Calculated properties

Calculations on EtSH adsorbed on bare cubic TaN(100), distorted (coverage 0.65 per nm², intact) with vdW-DF2 (remark: the thin slab distorts; the surface is metastable, as it has a lower form) yield a shortest bond length between an S atom of the adsorbate and an Ta atom of the surface of 2.73 Å.
With ωB97M-V//ωB97X-D3(BJ), we obtain for the gas-phase ligand exchange Pt(CH3)2(CO)2 + AlCl3 → Pt(CH3)Cl(CO)2 + Al(CH3)Cl2 (remark: not checked against measurements; the saddle lies below the separated products) an enthalpy of activation at 298 K (singlet pathway, from separated reactants) of 0.7 kJ/mol.
Calculations on the reaction SiClCH3* → SiCH3* + Cl* on Si-terminated Mo3Si(110) with harmonic transition-state theory on optB88-vdW//rev-vdW-DF2 (remark: the same calculation in rev-vdW-DF2 missed its lab check on barriers) yield a log10 kf(200 °C) in s⁻¹ of 10.0, a log10 kf(300 °C) in s⁻¹ of 10.6, a log10 kf(400 °C) in s⁻¹ of 11.0 and a log10 kb (s⁻¹ per site, unit coverages) at 300 °C of 10.3.
Calculations on atomic O adsorbed on TiN(111), with a full layer of O in the places of the next N, and H on one O in three (coverage 1.08 per nm²) with RPBE (remark: an idealized termination; a bond of the surface opens) yield a shortest bond length between an O atom of the adsorbate and an Ti atom of the surface of 1.83 Å.
With rev-vdW-DF2//r2SCAN+rVV10, we obtain for Ge2H6 adsorbed on Si(100)-(2×1):Cl with one Cl per dimer atom (1.18 nm² cell) (remark: not checked against measurements) an adsorption energy for molecular (undissociated) adsorption, negative if favorable of -0.23 eV.
With CCSD(T)//ωB97X-D3(BJ), we obtain for the gas-phase dissociative electron attachment e⁻ + ReO2Br → ReO2⁻ + Br (remark: not checked against measurements; some of this molecule's thresholds have a large triples correction) a thermochemical threshold at 0 K of 1.68 eV.
Calculations on ZrO₂:(Y,Ta) in the polar Pca2₁ phase, on 6.25% and 6.25% of cation sites respectively (stress-free, one quasi-random Zr28Y2Ta2O64 cell, single domain, axis 1 the long one and 3 along the polarization as counted from fluorite) with DFT-HSE06 (remark: not checked against measurements) yield a C44 of 88 GPa, a C55 of 80 GPa and a C66 of 118 GPa.
With ωB97X-D3(BJ), we obtain for gaseous RuFCl⁻ (quartet, anion of: chlorofluororuthenium) a harmonic vibrational frequency of mode 1 of 4 (ascending order) of 104 1/cm, a harmonic vibrational frequency of mode 2 of 4 (ascending order) of 105 1/cm, a harmonic vibrational frequency of mode 3 of 4 (ascending order) of 320 1/cm and a harmonic vibrational frequency of mode 4 of 4 (ascending order) of 503 1/cm.
With DFT-r2SCAN, we obtain for interstitial C at the Σ11 (113)[1-10] symmetric tilt grain boundary in L12 Al3Sc (one solute atom per 1.11 nm²) (remark: not checked against measurements) a change in ideal work of separation per segregant atom, Rice-Wang thermodynamic model, segregant at its most favourable site on either fracture surface (negative if embrittling) of -0.32 eV, a solute-induced change in work of separation, with the solute at its most stable site on either fracture surface of -0.05 J/m² and a free surface segregation energy E_seg (bulk Al₃Sc interstitial reference, solute in its lowest-energy site on either fracture surface, exothermic negative) of -0.76 eV.
With r2SCAN+rVV10, we obtain for the band of the rock of CH3 bonded to O (2 modes per cell) at the reacting site after the step N-H* + Hf(MeCp)2Me(OMe) → N-Hf(MeCp)2(OMe)* + CH4 on β-Si₃N₄(0001) functionalized with NH₂ at 6.0/nm² and NH at 6.0/nm² (1.5 nm² cell) (remark: such values missed their lab check in r2SCAN+rVV10; the product may have lower forms) a harmonic vibrational frequency of the band's lowest mode of 1171 1/cm and a highest harmonic normal-mode frequency within the band of 1179 1/cm.
With DFT (LDA), we obtain for PbTiO₃ perovskite ((001) film at -2% biaxial strain, space group P4mm) (remark: not checked against measurements) a ΔE_strain relative to the unstrained structure of 1.1 meV per formula unit and an average in-plane stress (tensile positive) of -0.8 GPa.
With HSE06 ΔSCF on r2SCAN+rVV10 geometries, we obtain for an N atom (in C11H24N3Zr; bonded to H, 2 C and Zr; donating an H bond to O) of reacted ZrCp(NMe2)3 (turned into C11H24N3Zr (with H from the slab, on O)) on a-SiO₂ (4.1 OH/nm²) (coverage 0.69 per nm²) (remark: its lab check passed, but had no case like this; one small patch, and a learned potential made the glass; the surface is metastable, as it has a lower form; other products may be lower) a N 1s BE (vs. E_vac of the adsorbate-free surface, one-point calibration to experiment) of 404.86 eV.
Calculations on an isolated pair of neutral Kr and Cs atoms (lowest electronic state found, head-on collision, by centre-of-mass energy) with scalar-relativistic ωB97M-V (remark: not checked against measurements) yield a r_min(E = 1 eV) of 2.776 Å, a r_min(E = 3 eV) of 2.438 Å, a r_min(E = 10 eV) of 2.046 Å, a r_min(E = 30 eV) of 1.674 Å, a r_min(E = 100 eV) of 1.282 Å and a r_min(E = 300 eV) of 0.966 Å.
With DFT-HSE06, we obtain for tetragonal (P42/nmc) Hf0.5Zr0.5O2 with Mn on 6.25% of the cation sites and compensating vacancies on 3.12% of the O sites (stress-free, one quasi-random Hf15Zr15Mn2O62 cell) (remark: not checked against measurements) a pseudocubic lattice parameter, shortest axis of 5.076 Å, a bpc (apc ≤ bpc ≤ cpc) of 5.078 Å and a longest cell edge in the pseudocubic setting of 5.164 Å.
Calculations on amorphous In-Ga-Zn oxide (In:Ga:Zn = 5:1:3) with DFT-HSE06 (remark: a learned potential made the glass) yield a VBM projected onto In, as a share of the total of 3 %, a VBM projected onto Ga, as a share of the total of 0 %, a VBM projected onto Zn, as a share of the total of 9 % and a VBM projected onto O, as a share of the total of 88 %.
Calculations on Tc on Ga's site in InGaZnO4 (P2/m) (with its cations ordered, net spin 2 μB at charge +2 and 3 μB at charge +1) with DFT-HSE06 (remark: from an extrapolated curve; such barriers missed their lab check, and real ones can be far lower) yield a classical barrier for electron capture at charge state +2 (configuration-coordinate diagram) of 0.04 eV, an electron capture barrier from Marcus theory (initial charge state +2) of 0.03 eV and a Marcus barrier for valence-band hole capture by the +1 charge state of 0.10 eV.
With r2SCAN with semicore states, we obtain for an In atom (bonded to 6 O at 2.11 to 2.31 Å) in amorphous phase of In-Ga-Zn-O with 10:1:1 cation stoichiometry (defect-free, quenched sample 1) (remark: such values missed their lab check, which had only other elements; a learned potential made the glass; the sign means little, as η is near 1) a ¹¹⁵In nuclear quadrupole coupling constant (C_Q) of -136 MHz.
With r2SCAN-D4//ωB97X-D3(BJ), we obtain for the gas-phase dissociative ionization e⁻ + WO2(OH)(OtBu) → WO2(OtBu) + OH⁺ + 2 e⁻ (remark: not checked against measurements) a thermochemical threshold at 0 K of 18.10 eV.
With DD-RSH-CAM, we obtain for the Coᵢ defect in sinoite (Si₂ON₂) (remark: a lower state may be missing; less sure for a partly filled d or f shell; the host's gap may be too wide; this method missed its lab check) a (2+/+) thermodynamic transition level above the valence band edge of 3.81 eV, a (2+/+) thermodynamic transition level below the conduction band edge of 4.30 eV, a (+/-) thermodynamic transition level above the valence band edge of 6.07 eV and a (+/-) thermodynamic transition level below the conduction band edge of 2.03 eV.
With PBE0-D3(BJ)/SMD//B3LYP-D4, we obtain for the aqueous cleavage of the Si-Si bond of Si(SiH3)2(OH)-SiH3 (a cluster model of silicon) by HF with H3O⁺ (3 further explicit waters, etchant at 1 mol/L, its parts already together, associative path) (remark: this method missed its lab check) a Gibbs energy of activation at 25 °C taken as the largest increase from the reactants or any preceding minimum of 126.0 kJ/mol and a log10 of the Eyring rate constant per bond (s⁻¹) at 25 °C and 1 M preassociated etchant of -9.3.
Calculations on a Zn atom (bonded to 4 O at 1.95 to 2.08 Å) in amorphous phase of In-Ga-Zn-O with 2:2:1 cation stoichiometry (defect-free, quenched sample 1) with HSE06 on r2SCAN geometries (remark: such values missed their lab check; a learned potential made the glass) yield a ⁶⁷Zn C_Q of 27.3 MHz.
Calculations on the gas-phase reaction Ta(N(CH3)2)5 → TaH(N(CH3)2)4 + CH3NCH2 with ωB97M-V//PBE0-D3(BJ) (remark: not checked against measurements) yield a ΔHr(T = 298 K) of 156.6 kJ/mol.
With scalar-relativistic PBE0, we obtain for the isolated neutral Sc–Zn diatomic system (lowest electronic state found, classical scattering by the repulsive part of the potential, by centre-of-mass energy) (remark: not checked against measurements) a momentum-transport cross section for collisions at 100 eV of 3.46 Å², a momentum-transport cross section for collisions at 300 eV of 2.02 Å², a momentum-transport cross section for collisions at 1000 eV of 1.04 Å² and a momentum-transport cross section for collisions at 3000 eV of 0.532 Å².
With DFT-PBEsol, we obtain for O-deficient, La-doped monoclinic HfO₂ (P21/c), 6.25% of cation sites holding La and 1.56% of O sites empty for charge neutrality (clamped to the polar phase's (111) plane at +2% biaxial strain, in its own lowest orientation, one quasi-random Hf30La2O63 cell) (remark: not checked against measurements) an εr^S (static, mean) of 20.0, a static κ normal to the film at fixed strain, with the long axis about 55° and the 2-fold axis about 55° off the film normal and the normal in the obtuse angle of 20.6, an average high-frequency dielectric constant ε∞ of 5.09, a smallest principal component of the clamped static dielectric tensor of 16.9, an intermediate principal component of the static permittivity tensor (clamped) of 20.9 and a largest principal static dielectric constant at fixed strain of 22.2.